Crystal & Symmetry & Case & Functional & Remark & Result \\
\hline
PdSe6Cl2 & P21/c & neutral Cl-on-Pd antisite (Cl_Pd), 36-atom cell & rVV10 & - & M_tot per cell 0.992 Bohr magnetons; largest local magnetic moment (spin contribution) 0.145 Bohr magnetons \\
WSe2 & P-6m2 & Ta dopant on a W site (Ta_W) (site 1 of 3), 1 in 12 & rVV10 & doubtful & M_tot per cell 0.191 Bohr magnetons; largest local magnetic moment (spin contribution) 0.039 Bohr magnetons \\
CuSiO3 & Pmma & Sn dopant on a Si site (Sn_Si), 25% Sn & DFT-LDA & not the ground state; doubtful: the moment doesn't fit the electron count, so bands are partly filled on this k-mesh & M_tot per cell 3.722 Bohr magnetons; largest local magnetic moment (spin contribution) 0.565 Bohr magnetons \\
D022 VPd3 & - & Ti dopant on a vanadium site (Ti_V), 1 in 8 & DFT (r2SCAN) & doubtful & M_tot per cell 8.256 Bohr magnetons \\
6H-SiC & P63mc & Cu substituting for Si (site 1 of 3), 1 in 24 & GAM & doubtful & M_tot per cell 1.039 Bohr magnetons \\
TiMn2S6 & - & neutral vacancy on the Mn sublattice (V_Mn) in a sheet, 27-atom cell & hybrid DFT (HSE06) & - & M_tot per cell 15 Bohr magnetons; largest local magnetic moment (spin contribution) 3.451 Bohr magnetons \\
Ta2O5 & Pmmn & Al substituting for Ta, 12.5% Al & EV93 & doubtful: the moment doesn't fit the electron count, so bands are partly filled on this k-mesh & M_tot per cell 1.771 Bohr magnetons; largest local magnetic moment (spin contribution) 0.849 Bohr magnetons \\
Hf4S3Se5 & Pm & neutral vacancy on the Se sublattice (V_Se) (site 2 of 5), 24-atom cell & MS0 & doubtful: the moment doesn't fit the electron count, so bands are partly filled on this k-mesh & M_tot per cell 1.776 Bohr magnetons; largest local magnetic moment (spin contribution) 0.261 Bohr magnetons \\
CaWO4 & C2/c & Zr dopant on a Ca site (Zr_Ca), 1 in 4 & DFT (PBEsol) & doubtful: it relaxed to a cell whose proportions differ from the given one's by over 8% & M_tot per cell 1.109 Bohr magnetons; largest local magnetic moment (spin contribution) 0.405 Bohr magnetons \\
MgSn3Zn4O8 & Pm & F dopant on an O site (F_O) (site 8 of 8), 1 in 16 & rVV10 & doubtful: it relaxed to a cell whose proportions differ from the given one's by over 8% & M_tot per cell 0.611 Bohr magnetons; largest local magnetic moment (spin contribution) 0.026 Bohr magnetons \\
GeSe & - & Al substituting for Ge in a sheet, 11.1% Al & HISS & doubtful & M_tot per cell 1 Bohr magnetons \\
Fe3Al2Si3 & P-1 & Ta dopant on an Al site (Ta_Al) (13-fold site), 1 in 8 & DFT (PBEsol) & doubtful: the cell isn't fully relaxed & M_tot per cell 0.387 Bohr magnetons; largest local magnetic moment (spin contribution) 0.097 Bohr magnetons \\